DFT results

rev-vdW-DF2//r²SCAN+rVV10 predicts that the etch step (*C)Si(OH)3 + H2O(g) + H2O(g) → *CH + H2O(g) + Si(OH)4(g) (H2O breaking the last Si-C back bond, with a second H2O as the proton's relay; once the site has reacted with 2 H2O) on (0001)-oriented 4H-SiC in which every outermost silicon atom carries one hydrogen atom (0.98 nm² cell) (remark: not checked against measurements; may include the relief of strain in an etched pit; on the hexagonally stacked one of this polytype's two terraces; other bonds change too) has an energy of the separated products relative to the separated reactants of -2.75 eV, an adsorbed product complex energy with respect to the isolated reactants of -3.64 eV and a total desorption energy of the two gaseous products of 0.89 eV.

r²SCAN+rVV10//rev-vdW-DF2 gives the AlH(CH3)2Cl* + NiCl* → AlH(CH3)Cl* + Ni(CH3)Cl* step on the (100) surface of NiAl with Al termination (remark: this method puts whole depositions too far uphill; a bond is so stretched that an adsorbate may be little more than its pieces) a reaction energy with each species adsorbed separately of -0.57 eV.

RPBE//rev-vdW-DF2 predicts that the reaction cyclo[C(CH3)(Si)CHCHCHCH]* → (MeCp)* + Si* on Si-terminated ZrSi2(021) (axes c < a < b) (remark: not checked against measurements) has a reaction energy with each species adsorbed separately of 0.00 eV.

PBE0-D3(BJ) on r²SCAN+rVV10 geometries predicts that the reaction Si-N + H2 → Si-H + H-N of one molecule with one Si-N bond in amorphous hydrogenated silicon carbonitride (a-SiCN:H) containing 21 at.% hydrogen (Si46N32C26H28 model) (at one 1.94 Å bond picked for a low transition state, with the attacked Si bonded to 2 N and 2 C, and the leaving N to 3 Si at angles of 103° and 144° to the bond) (remark: the same calculation in r2SCAN+rVV10 missed its lab check on reaction energies; the glass is a bond-switching model; this glass's gap and easiest reactions may be those of defects) has an energy of reaction from the separated gas molecule and glass, negative when energetically favored of -0.97 eV.

r²SCAN+rVV10//rev-vdW-DF2 gives SiH2Br2* → SiH2Br* + Br* on Mo(111) (remark: not checked against measurements) a reaction energy with each species adsorbed separately of -3.22 eV.

optB88-vdW//rev-vdW-DF2 gives the reaction CCHCHCHCO* → CCHCHCHC* + O* on Ir(100) (remark: not checked against measurements) a reaction energy with each species adsorbed separately of -0.09 eV.

RPBE//rev-vdW-DF2 predicts that the reaction Al(C2H5)2(dmap)* → Al(C2H5)2* + dmap* on Al/Cu-terminated θ-CuAl2(101) (dmap: 1-dimethylamino-2-propoxide) (remark: this method puts whole depositions too far uphill) has a reaction energy with each species adsorbed separately of 0.07 eV.

optB88-vdW//rev-vdW-DF2 gives loss of a C atom from CHCCHC* to the Rh(100) surface, leaving CHCCH* + C* (remark: not checked against measurements) a reaction energy with each species adsorbed separately of -0.30 eV.

HSE06-D3(BJ)//r²SCAN+rVV10 gives the reaction I* + H* → HI(g) (recombinative desorption) at facing atoms of two dimer rows (Si-I and Si-H) on clean Si(001)-(2×1) apart from the reaction site (2.36 nm² cell) (remark: not checked against measurements; a state with two lone dangling bonds may have a lower, spin-polarized form) an energy change of reaction, final state = separated products of 2.84 eV.

RPBE//rev-vdW-DF2 gives *HCN → *CH + *N on Ni2Al3(10-11) (Al-terminated) (remark: not checked against measurements) a reaction energy with each species adsorbed separately of -1.91 eV.

optB88-vdW//rev-vdW-DF2 predicts that the elementary step CH3CH2I* → CH2CH2I* + H* on O-covered Ru(0001) with 9.8 preadsorbed O atoms per nm² (1.02 nm² cell) (remark: not checked against measurements) has a reaction energy with each species adsorbed separately of 0.83 eV.

r²SCAN+rVV10//rev-vdW-DF2 gives the reaction CH3C(CH3)NCCHN* → CH3C(CH2)NCCHN* + H* on Co/Si-terminated CoSi2(110) (remark: not checked against measurements) a reaction energy with each species adsorbed separately of 0.14 eV.